cuprostibite (Cu2Sb) / GGA-PBEsol / compression modulus: 110 GPa
Co8O16TeAs2 (Cmce, no. 64) / r2SCAN+U / largest atomic magnetic moment: 2.60 μ_B / net magnetization: 0.00 T / energy of the lowest non-ferromagnetic order relative to the ferromagnetic state: -20 meV per magnetic atom
AgCuGa2Se4 (I-4) / r²SCAN / ρ_calc: 5.58 g/cm3 / energy relative to competing phases: 11 meV/atom / cohesive energy Ec: 3.36 eV atom⁻¹
Nb2LiTe4 (P3m1, no. 156) / r²SCAN / largest atomic magnetic moment: 0.37 μ_B / net magnetization: 0.02 T / magnitude of the spin polarisation P at the Fermi energy: 26 %